Calculated properties

Task: estimate the ωB97X-D3(BJ) result for the post-reactive complex for NbF$_{5}$ + TiCl$_{4}$ → NbClF$_{4}$ + TiCl$_{3}$F (ligand exchange, gas phase) (spin multiplicity 1).
Answer: ΔS(298 K, 1 bar) relative to separated reactants -158.2 J/(mol K), length of the additional F-Ti bond between the two reactants 2.09 Å, bond order (Mayer) of the additional F···Ti bonding interaction between the reactants 0.32 and Hirshfeld partial charge summed over the first reactant's atoms -0.05 e

Task: estimate the optB88-vdW//rev-vdW-DF2 result for the reaction SiClCH3* → CH3* + SiCl* on Si-terminated C54-TiSi2(111) (remark: the same calculation in rev-vdW-DF2 missed its lab check).
Answer: activation energy (E$_{a}$) relative to the adsorbed reactant state 1.32 eV

Task: estimate the RPBE result for diffusion of the Cu vacancy along the metastable form of the coincidence interface of Al-terminated θ-CuAl2(001) with Ta-terminated WC-type TaN(0001) (3:15 heterointerface supercell, azimuthal angle 15°, misfit strain of 0.1% and -3.7% accommodated in TaN) (remark: the same calculation in r2SCAN missed its lab check; an idealized interface; the clean interface may be only metastable).
Answer: [010] migration barrier 0.77 eV, [-100] migration barrier 0.77 eV, excess migration barrier over bulk for the easiest direction 0.11 eV and migration barrier in the easiest direction minus the bulk's, plus the segregation energy -0.75 eV

Q: What does rev-vdW-DF2//r²SCAN+rVV10 give for the reaction Zr(NMe2)4 → Zr(NMe2)3* + NMe2* (Zr(NMe2)4 = tetrakis(dimethylamido)zirconium) at a full inhibitor layer of acetic acid (bound by AcOH → C2H3O2* + ½ H2; 6.7 per nm²), less one molecule per cell, on bare copper(111) (1.48 nm² supercell) (remark: not checked against measurements; the inhibitors move aside, over an unknown barrier)?
A: The reaction energy with the products still adsorbed, referenced to the separated reactants is -0.88 eV.